First-principles data

GGA-PBEsol predicts that yttrium substituting for calcium in Mg9Ca2Sr (R-3m) (1-in-8 replacement) has a substitution energy of 0.15 eV.
LDA gives silver substituting for titanium in InTi3N (R-3m) (1-in-21 replacement) (remark: doubtful: it includes the strain energy of another functional's geometry) a substitution energy of 2.39 eV.
GGA-PBEsol gives fluorine substituting for oxygen (site 2 of 3) in AgPd4O8 (C2/m) (1-in-16 replacement) a substitution energy of -1.06 eV.
GGA-PBEsol predicts that bismuth substituting for titanium in L12 titanium trialuminide (1-in-8 replacement) has a substitution energy of 4.10 eV.